Bismuth substituting for tellurium (Bi<sub>Te</sub>) in a sheet of Hf<sub>3</sub>S<sub>5</sub>Te (1 in every 4 substituted) was studied in GGA-PBE (remark: doubtful), where its net μ<sub>spin</sub> per cell equals 1 μ_B and its largest atomic spin magnetic moment equals 0.279 μ_B. The (010) surface of gallium (Ga) (Cmce, #64) (t<sub>film</sub> = 15.5 Å) was studied in GGA-PBE, where its vacuum work function equals 4.50 eV. In the lab, Ga (α-Ga, Cmce) shows a work function of 4.35 eV.